Computed values

[r2SCAN+rVV10] Co(0001) clean surface, reaction MoCl5 → MoCl4* + Cl* (dissociative adsorption), in-plane supercell area 0.84 nm² (remark: the saddle covers only a later part of the step; the saddle may be that of another motion): transition-state interatomic distance of the Mo–Cl bond broken in the reaction = 2.85 angstrom, lower limit of the transition-state imaginary frequency = 134 cm^-1